We ran HISS on N on Ge's site near the interface of pseudomorphic Si0.5Ge0.5 on Si(001) (3.1 Å into the Si0.5Ge0.5 from interface 1) (remark: one site in one model; shallow levels aren't counted) and found that its stable charge with the Fermi level at the VBM of Si0.5Ge0.5 is 1 e and its stable charge with the Fermi level at the CBM of Si0.5Ge0.5 is -1 e.